First-principles data

According to r²SCAN, Ru at the Σ3(112)[1-10] symmetric tilt GB in fcc Ir (taking the place of iridium atoms, 1.38 solute atoms per square nanometre) (remark: the solute's site lies off the boundary plane) has a d_min(Ru-Ir) of 2.65 Å, a Q_Bader of solute Ru of 0.37 e and an extra boundary-normal displacement of the grains compared with the clean boundary (positive = expansion) of -0.01 Å.
According to r²SCAN+rVV10, monoclinic P21/c HfO₂ co-doped with Sr (3.12%) and Ta (6.25%) on the cation sublattice (zero stress, one Hf₂₉Ta₂SrO₆₄ special quasirandom structure (SQS)) (remark: not checked against measurements) has a VRH bulk modulus of 182 GPa and a shear modulus (Voigt–Reuss–Hill average) of 101 GPa.
According to DFT-LDA, Ca- and Ta-codoped o-HfO₂ (Pca2₁), Ca at 6.25% and Ta at 12.5% of the cation sublattice (zero stress, one Hf₂₆Ta₄Ca₂O₆₄ special quasirandom structure (SQS)) (remark: not checked against measurements) has a VRH bulk modulus of 229 GPa and a shear modulus (Voigt–Reuss–Hill average) of 111 GPa.
At the r²SCAN level, F on O's site in amorphous Ga-Zn oxide (Ga:Zn = 1:1) (charge -1, as a fluoride ion, with two electrons trapped near it, with F bonded to Ga at 1.91 Å, Zn at 1.96 Å) (remark: a learned potential made the glass) shows a wavenumber of the highest harmonic normal mode of the defect in a frozen host of 438 cm⁻¹ and a Bader charge on that F atom of -0.80 e.
At the RPBE//rev-vdW-DF2 level, the reaction Si₂Cl₆* → SiCl₂SiCl₃* + Cl* on Si-terminated IrSi(011) (axes b < a < c) precovered with 10.2 P per nm² (surface cell area 1.57 nm²) (remark: the saddle has no imaginary mode on a rigid slab; DFT didn't follow the whole path; it binds differently on the clean surface) shows a change in transition-state energy from the clean surface, with both energies relative to the gas of 0.09 eV.
At the HSE level, interstitial P in trigonal Te [P3121] (remark: an unsure finite-size correction; a lower state may be missing; a charge may not be stable; unreliable, as a larger cell changes the relaxation energy greatly; this method missed its lab check on levels) shows a reorganization energy for hole capture by the q = 0 defect of 0.33 eV and a mean phonon energy Eph for capture of a hole by the 0 charge state of 8 meV.
At the HISS level, Co_{Hf} in hafnon (hafnium(IV) silicate) (total spin moment of 3 μB in the -2 charge state and 2 μB in the -3 charge state) (remark: such values missed their lab check) shows a structural relaxation energy of the q = -2 state from the atomic positions of the q = -3 state of 1.13 eV, a Huang-Rhys parameter for charge state -2, from the relaxed geometry of charge state -3 of 28, an effective phonon energy ħΩ in charge state -2, along the -2/-3 configuration coordinate of 34 meV, a structural relaxation energy of the q = -3 state from the atomic positions of the q = -2 state of 1.04 eV, a Huang-Rhys parameter for charge state -3, from the relaxed geometry of charge state -2 of 27 and an effective phonon energy ħΩ in charge state -3, along the -2/-3 configuration coordinate of 31 meV.
At the r²SCAN ΔSCF on r²SCAN+rVV10 geometries level, a C atom (in C6H18N3Si; bonded to 3 H and N; C-N 1.49 Å) of reacted SiH(NMe2)3 (split into C6H18N3Si (on N and Si) and H (on N)) on bare β-Si3N4(0001) (coverage 0.67 per nm²) (remark: its lab check passed, but had no case like this; the surface is metastable, as it has a lower form; other products may be lower) shows a C 1s binding energy (referenced to the vacuum level of the adsorbate-free surface, calibrated to one measured line) of 290.52 eV.
According to r²SCAN, Pd_{Zr} in zirconium(IV) carbide [Fm-3m] (remark: not checked against measurements) has a solution energy of Pd relative to bulk Pd and bulk Zr of 5.56 eV.
According to LAK on r²SCAN geometries, calcium-doped InSb (F-43m) with a dopant concentration of 4.5×10²⁰ atoms/cm³ (3.12% of the indium replaced) (periodically repeated neutral impurity, at the pure host's r2SCAN+rVV10 lattice constants, SOC not included) (remark: not checked against measurements) has an rms hole–impurity matrix element times supercell volume at momentum transfer 0.48 Å⁻¹, 0.25 eV from the band edge of 54 eV Å³.
At the DD-PBE0 on HSE06 geometries level, La on Hf's site next to Nb on Hf's site in monoclinic HfO2 [P21/c] (charge -1, spin 1/2, about C1 symmetry, nucleus: Nb with 7 O at 1.97 to 2.27 Å, part of the defect and with the most spin) (remark: transition-metal guests' couplings missed their lab check; much of the isotropic part may be the PAW potential's error; the PAW potential put a test molecule's isotropic part far off; the orbital term is left out, and may be large) shows an isotropic part of the ⁹³Nb hyperfine tensor of -248 MHz.
According to PBE0-D3(BJ)/SMD//B3LYP-D4, the aqueous cleavage of the Si-As bond of SiH2(OH)-AsH2 (a cluster model of arsenic-doped silicon) by HF2⁻ with NH4⁺ (explicit solvation by 3 extra waters, 1 molar etchant in preassociated form, associative channel, distinct from the lowest channel identified) (remark: this method missed its lab check) has a ΔG‡ at 25 °C (maximum rise in G from the reactants or any prior minimum) of 62.8 kJ mol⁻¹.
According to LAK ΔSCF on r²SCAN geometries, an O atom (neighbours Ga at 1.83 Å (which has 4 O), Ga at 1.92 Å (4 O), Ga at 1.96 Å (5 O), Zn at 2.39 Å (5 O); 3.71 Å from the defect) at an O vacancy (charge +2; the missing O was bonded to 3 Ga; nearest metals Ga at 1.9 Å, Ga at 2.6 Å, Ga at 2.8 Å, Ga at 3.0 Å and Ga at 3.0 Å) in amorphous oxide of Ga and Zn in the atomic ratio 5:1 (remark: not checked against measurements; a learned potential made the glass; includes a lasting rearrangement of the glass; without the cell's charged background, about 0.2 eV higher per unit of positive charge) has a core-electron binding energy shift ΔCEBE of O 1s from the O mean in the defect-free film of 0.42 eV.
At the r²SCAN level, hydrogen interstitial migration in tungsten silicide [I4/mmm] (highest-energy transition state of (001) in-plane migration, H with 2 Si and 1 W neighbors) shows a shortest H-Si interatomic distance of 1.62 Å, a shortest H-W interatomic distance of 1.71 Å, a separation of the hydrogen atom from the closest ideal H-neighboring silicon lattice site of 1.41 Å and a jump length λ of the hydrogen atom of 2.27 Å.
At the rev-vdW-DF2//r²SCAN+rVV10 level, the reaction SiH2(NEt2)2 → SiH2(NEt2)* + NEt2* (dissociative adsorption) on bare alpha-quartz SiO₂ (0001) with bridging-oxygen (siloxane) termination (1.44 nm² supercell) (remark: not checked against measurements; another bond may react more easily; may be largely strain) shows an energy of reaction from isolated reactants to product of 2.97 eV.
According to r²SCAN+rVV10//rev-vdW-DF2, CHCHCHCHCH adsorbed on the Pt (111) facet (remark: the same calculation in rev-vdW-DF2 missed its lab check) has a formation energy ΔEf with respect to gaseous CH₄ and H₂ of 4.52 eV.
At the PBEsol ΔSCF on HSE06 geometries level, a Si atom (bonded to 3 O at 1.61 to 1.62 Å and 1 Cl at 2.00 Å; bonded to the added Cl; 5.6 Å into the amorphous SiO2 from the other interface) at a Si dangling bond (backed by three O) with added Cl (charge 0; 5.7 Å into the amorphous SiO2 from the interface) in a stack of nitrided SiO2 on Si(001) (remark: atoms' shifts narrowly missed their lab check; one small model of the interface; the frozen core made Si's shifts 12% too large in test molecules; includes this model's interface dipole) shows a Si 2p binding energy shift with respect to the average in the interior of defect-free silicon of 3.89 eV, a ΔE_init(Si 2p) relative to the mean binding energy inside the defect-free Si of 1.82 eV and a Si 2p final-state shift, referenced to the mean peak position in the interior of the pristine Si of 2.07 eV.
At the RPBE on rescaled rev-vdW-DF2 geometries level, inward migration of atomic oxygen at the (100) surface of rhodium (1.7 × 10¹⁴ O atoms/cm², migration from the most favorable site no deeper than 2.15 Å to the most favorable one 2.15–4.3 Å deep) (remark: not checked against measurements; the saddle leads to a state with a displaced host atom; not the effective barrier, as the route passes a lower minimum that would trap the atom) shows a transition-state energy relative to the initial state, excluding zero-point energy of 2.16 eV.
According to RPBE//rev-vdW-DF2, the reaction SiH* → H* + Si* on Si-terminated Mo3Si(110) precovered with 14.8 Si per nm² (surface cell area 1.35 nm²) (remark: the layer has a lower arrangement that the search missed) has a change in transition-state energy from the clean surface, with both energies relative to the gas of 1.06 eV.
At the PBEsol ΔSCF on r²SCAN geometries level, As on Ga's site next to B on Ga's site in zinc-blende GaAs [F-43m] (charge +2, atom: Ga with 4 As at 2.43 to 2.50 Å, 3.9 Å from the defect) (remark: such values missed their lab check, which had only other elements; one k-point can split like atoms by about 0.3 eV) shows a ΔBE(Ga 2p) vs. defect-free bulk of 0.48 eV.
At the PBE0-D3(BJ)/SMD//B3LYP-D4 level, the conversion of H₂O₂ and Ge(GeH₃)₃(OGeH₃) to Ge(OOH)(GeH₃)₃ and GeH₃(OH) in an aqueous medium (1 M in pure H2O, no dissociation, no explicit solvent waters) (remark: checked against only a few measurements) shows a G(products) − G(reactants) at 25 °C of -0.5 kJ mol⁻¹.
According to GGA-PBEsol, diffusion of the pair of substitutional Ni and a vacancy on Si sites along the (114)[1-10] symmetric tilt grain boundary in C11b MoSi2 (remark: not checked against measurements; may be too low, as the bulk's cell is small) has an E_segr vs the same defect in bulk MoSi₂ (<0 = bound) of -5.33 eV.
At the HSE level, Zn_{Ti} in rutile titanium(IV) oxide [P4₂/mnm] (spin magnetic moments of 0 and 1 μB in charge states 0 and -1, respectively, metastable in charge state -1) (remark: one charge is never the lowest (negative U); depends on the cell's size) shows an acceptor ionization energy (0/1−) of 3.06 eV and a (0/1−) level's depth below the conduction band minimum of 0.36 eV.
According to collision-limit rate theory on PW6B95-D3(BJ)//ωB97X-D3(BJ), the gas-phase protolysis Ni(tmeda)Cl2 + H2O2 → Ni(tmeda)(OOH)Cl + HCl (tmeda: tetramethylethylenediamine) (remark: the same calculation in ωB97M-V missed its lab check on rates; no saddle was found, and the real rate may be far lower) has a log10 of an upper limit on the rate constant (cm³ molecule⁻¹ s⁻¹) at 100 °C in the high-pressure limit of -20.6, a log10 of an upper limit on the rate constant (cm³ molecule⁻¹ s⁻¹) at 200 °C in the high-pressure limit of -18.4, a log10 of an upper limit on the rate constant (cm³ molecule⁻¹ s⁻¹) at 300 °C in the high-pressure limit of -16.9 and a log10 of an upper limit on the rate constant (cm³ molecule⁻¹ s⁻¹) at 400 °C in the high-pressure limit of -15.9.
According to collision theory for hard spheres 5 Å across, the gas-phase protolysis Co(Me-amd)2 + HCOOH → Co(Me-amd)(HCOO) + HMe-amd (HMe-amd: N,N'-dimethylacetamidine, Me-amd: N,N'-dimethylacetamidinate) (remark: not checked against measurements; no saddle was found, and the real rate may be far lower) has a log10 of an upper limit on the rate constant (cm³ molecule⁻¹ s⁻¹) at 100 °C in the high-pressure limit of -9.4, a log10 of an upper limit on the rate constant (cm³ molecule⁻¹ s⁻¹) at 200 °C in the high-pressure limit of -9.4, a log10 of an upper limit on the rate constant (cm³ molecule⁻¹ s⁻¹) at 300 °C in the high-pressure limit of -9.4 and a log10 of an upper limit on the rate constant (cm³ molecule⁻¹ s⁻¹) at 400 °C in the high-pressure limit of -9.3.
According to r²SCAN+rVV10//rev-vdW-DF2, HCO(ads) → CO(ads) + H(ads) on Al/Cu-terminated η2-CuAl(001) in the b < c < a axis setting (remark: not checked against measurements) has a reaction energy for separately adsorbed reactants and products of 0.79 eV.
According to PBE0-D3(BJ)//ωB97X-D3(BJ), the gas-phase dissociative ionization e⁻ + CrCp(CO)2(NO) → Cr(CO)2(NO)⁺ + Cp + 2 e⁻ (remark: not checked against measurements; the double hybrid and the other functionals disagree; a ground state's spin is unsure) has a thermochemical reaction threshold ΔE(0 K) of 11.35 eV.
According to PBEsol ΔSCF on r²SCAN+rVV10 geometries, a Cl atom (in C2H6ClSi; bonded to Si, and to Si of the surface) of reacted SiMe3Cl (split into C2H6ClSi (on C and Si) and CH3 (on Si)) on bare 4H-SiC(11-20) (coverage 0.93 per nm²) (remark: its lab check passed, but had no case like this; other products may be lower) has a Cl 2p3/2 binding energy (referenced to the vacuum level of the adsorbate-free surface, calibrated to one measured line) of 205.79 eV.
According to r²SCAN+rVV10, Mg 3-mer on monolayer hexagonal BN (most stable of the structures adsorbed flat) has a closest Mg···Mg contact within the cluster of 3.20 Å, a shortest distance to a surface N atom of 3.64 Å, a Q_Bader of the cluster of 0.14 e, a cluster net spin magnetic moment from Hirshfeld analysis of 0.0 Bohr magnetons and an E_adh (vs. isolated cluster at its as-adsorbed geometry, positive if bound) of 0.43 eV.
According to GGA-PBEsol, arsenic on Si sites in the tetragonal MoSi₂(110) / Ti-terminated TiN(111) coincidence interface (one impurity atom per 0.71 nm², near-coincidence match of 4:9 surface cells, in-plane rotation 0.1°, misfit accommodated by straining TiN 0.9% and 0.6%) (remark: not checked against measurements; an idealized interface, with no sites tried inside the TiN) has a segregation energy at the most stable site, relative to a substitutional site in bulk MoSi₂ (negative = favorable segregation) of -0.40 eV.
At the r²SCAN+rVV10 level, Pb single atom + V_Se(top) in free-standing InSe monolayer (at its adsorption site for approach from above) (remark: this method missed its lab check) shows a Δz from the sheet mid-plane (positive upward) of 3.65 Å.
At the r²SCAN level, an O atom (bonded to 3 Ga; to 1 In and 3 Ga without the defect; 3.93 Å from the defect) at an O vacancy (charge 0; the missing O was bonded to 1 In and 2 Ga; nearest metals In at 1.4 Å, Ga at 1.5 Å, Ga at 2.5 Å, In at 3.4 Å and Ga at 3.6 Å) in amorphous oxide of In and Ga in the atomic ratio 1:5 (remark: not checked against measurements; a learned potential made the glass; with the core hole its sign may differ) shows an initial-state O 1s binding energy relative to the average for oxygen in the defect-free film of 0.17 eV and an initial-state ΔBE(O 1s) vs. the same atom without the defect of -0.18 eV.